According to r²SCAN+U, the V₃MoO₆(101̄1) surface [R3, rhombohedral] (top layer O, then V, O and Mo, from the bulk band edges) has an EA of 4.1 eV.
At the HSE level, the Cd₄Te₃Se(101̄16) surface [R3m, rhombohedral] (top layer Cd₄Te₃Se, then Cd₄Te₃Se, from the bulk band edges) shows an EA of 4.5 eV.
At the r²SCAN+rVV10 level, the C₁₂H₆Li₂O₄(1 1 1) surface [P2₁/c, monoclinic] (top layer O (out of HC₃O), then 2 H, HC₃ (out of HC₃O) and H, from the bulk band edges) shows an EA of 3.7 eV.
According to HSE, the (11-20) surface of HgCd4Te5 [R3m] (ending in HgCd4Te5 over HgCd4Te5, from the bulk band edges) has an EA of 4.5 eV.
At the r²SCAN level, the BeGeP₂(1 1 0) surface [I4̄2d, tetragonal] (top layer P, then BeGe, from the bulk band edges) shows an EA of 4.4 eV.
According to r²SCAN, the (0001) surface of BaAl2Si2O8 [P-3] (ending in half a plane of Ba over 3 O, from the bulk band edges) has an EA of -0.1 eV.
At the HSE level, a (1 0 1̄) slab of Sc₂(SeO₃)(SeO₄)(TeO₃) [P2₁/c, monoclinic] (top layer half a plane of O, then O, O, half a plane of O, 2 O, SeTe, O, Sc₂O₂, Se₂O₂, Sc₂O₂, O, SeTe, 2 O and 2 O, from the bulk band edges) shows an EA of 3.1 eV.
According to r²SCAN, the TlTaS₃(1 0 1) surface [Pnma, orthorhombic] (top layer S, then Tl, from the bulk band edges) has an EA of 5.0 eV.